First-principles data

We ran RPBE on N1 Nb1 (Fm3̄m, no. 225) (relaxed (110)[11̄0] shear, constant hydrostatic P = 4 GPa, stress and strain measured from the pressurized state) (remark: in r2SCAN the structure is unstable, or nearly so, even before it's strained) and found that its shear component of the Cauchy stress at an imposed shear strain of 21% is 23.9 GPa and its shear component of the Cauchy stress at an imposed shear strain of 24.5% is 21.7 GPa.